Computed values

[transition-state theory on HSE06-D3(BJ)//r2SCAN+rVV10] a-HfO2 (6.7 OH/nm²), reaction Hf(NMe2)4 → HfC8H24N4(H)* (in which the surface's O-H bond parts, with what it took from the surface in brackets; Hf(NMe2)4 = tetrakis(dimethylamido)hafnium) at a full inhibitor layer of butylphosphonic acid (bound by BuPO3H2 + OH* → PC4H10O3* + H2O; 3.3 per nm²), less one molecule per cell,, surface cell area 1.19 nm², p = 10 Pa (remark: not checked against measurements; from a constrained structure, not a true saddle; one patch of a glass that a learned potential made; the product can fall back, so it assumes a further step that takes 1 s; with estimated vibrations): log10 of the net rate per site in s⁻¹ at 150 °C, ignoring competing reactions = -3.3, log10 of the net rate per site in s⁻¹ at 250 °C, ignoring competing reactions = -6.7, log10 of the net rate per site in s⁻¹ at 350 °C, ignoring competing reactions = -8.9